Simulation summary

- 4H-SiC (space group P63mc), Cl on C's site next to P on C's site, 4H polytype, charge -1, spin 1/2, on the hexagonal site of C and the quasi-cubic site of C, about C1 symmetry, nucleus: Cl with 2 Si at 2.13 to 2.38 Å, part of the defect, 2.38 Å from the atom with the most spin: PBEsol on HSE06 geometries (remark: probably depends on the cell's size) ³⁵Cl quadrupole coupling constant -20.6 MHz, net unpaired spin inside the atomic Voronoi polyhedron 0.021 electrons
- AlOs (space group Pm-3m), freestanding 0.75-nm-thick (100)-oriented thin film, 5 atomic layers, both faces Al-terminated, 300 K, current along [010]: PBEsol + non-self-consistent spin-orbit coupling on rescaled r2SCAN geometries (remark: not checked against measurements) G_ball/W (ΔEF = -0.2 eV) 7.51 G₀/nm, G_ball/W (ΔEF = -0.1 eV) 6.28 G₀/nm, G_ball/W (ΔEF = +0.1 eV) 5.22 G₀/nm, G_ball/W (ΔEF = +0.2 eV) 4.62 G₀/nm